With harmonic transition-state theory on rev-vdW-DF2, we obtain for CCHCH(C)O* dissociation into CCHCHO* and C* on Ru(0001) (remark: this method missed its lab check on barriers) a decadic logarithm of the forward rate coefficient in s⁻¹ at 200 °C of 6.6, a decadic logarithm of the forward rate coefficient in s⁻¹ at 300 °C of 7.8, a decadic logarithm of the forward rate coefficient in s⁻¹ at 400 °C of 8.6 and a log10(k_rev/s⁻¹) at 300 °C, per site at unit coverages of 0.4.